Computed values

- As7 Ca4 Ir8 in P2₁/m: DFT (r2SCAN) interband ε2 (3 eV) 11, interband ε2 (5 eV) 7.4
- Sc3Ir3Ge2Si in P-62m: DFT (r2SCAN) interband ε2 (3 eV) 16, interband ε2 (5 eV) 11
- Dy1 Mn12 in I4̄m2: DFT (r2SCAN) interband ε2 (3 eV) 15, interband ε2 (5 eV) 8.3
- As1 B2 V5 in I4/mcm: DFT (r2SCAN) interband ε2 (0.5 eV) 76, interband ε2 (0.75 eV) 58, interband ε2 (1 eV) 40, interband ε2 (1.25 eV) 32, interband ε2 (1.5 eV) 29, interband ε2 (2 eV) 23
- Au1 Cs1 Te3 Y1 in Cmcm: r2SCAN+rVV10 interband ε2 (0.5 eV) 17, interband ε2 (0.75 eV) 8.2, interband ε2 (1 eV) 4.2, interband ε2 (1.25 eV) 3.8, interband ε2 (1.5 eV) 1.6, interband ε2 (2 eV) 1.3
- Au1 Y1 in Cmcm: DFT (r2SCAN) interband ε2 (0.5 eV) 69, interband ε2 (0.75 eV) 52, interband ε2 (1 eV) 41, interband ε2 (1.25 eV) 33, interband ε2 (1.5 eV) 20, interband ε2 (2 eV) 12
- LaTiPt2Al in I-4m2: DFT (r2SCAN) interband ε2 (3 eV) 9.9, interband ε2 (5 eV) 9.9
- Mn1 Pd3 in I4/mmm: DFT (r2SCAN) interband ε2 (3 eV) 14, interband ε2 (5 eV) 5.7
- Pd3 Sr1 Y2 in P4/mmm: DFT (r2SCAN) interband ε2 (0.5 eV) 30, interband ε2 (0.75 eV) 11, interband ε2 (1 eV) 12, interband ε2 (1.25 eV) 18, interband ε2 (1.5 eV) 17, interband ε2 (2 eV) 9.7
- Ga1 Mg2 Ru2 in P4/mbm: DFT (r2SCAN) interband ε2 (0.5 eV) 34, interband ε2 (0.75 eV) 24, interband ε2 (1 eV) 17, interband ε2 (1.25 eV) 18, interband ε2 (1.5 eV) 22, interband ε2 (2 eV) 19
- Au3 K1 Sn3 in Pmmn: DFT (r2SCAN) interband ε2 (3 eV) 10, interband ε2 (5 eV) 4.5
- TbCoC2 in Amm2: DFT (r2SCAN) interband ε2 (0.5 eV) 6.6, interband ε2 (0.75 eV) 23, interband ε2 (1 eV) 19, interband ε2 (1.25 eV) 17, interband ε2 (1.5 eV) 13, interband ε2 (2 eV) 11